r²SCAN+rVV10 run on anorpiment (arsenic(III) sulfide) (space group #2) finished: electrons' least distance to the next band, among the states near their edge = 0.17 eV, electron mass in the lightest direction = 0.50 mₑ, electron mass in the heaviest direction = 2.44 mₑ, distance from the electrons' edge to the other spin's = 0.00 eV, electrons' distance to the next band at their edge = 0.36 eV, holes' least distance to the next band, among the states near their edge = 0.26 eV
r²SCAN+rVV10 run on AsS3 (space group I213) finished: electrons' least distance to the next band, among the states near their edge = 0.29 eV, electron mass in the lightest direction = 2.08 mₑ, electron mass in the heaviest direction = 2.08 mₑ, distance from the electrons' edge to the other spin's = 0.00 eV, electrons' distance to the next band at their edge = 0.44 eV, holes' least distance to the next band, among the states near their edge = 0.00 eV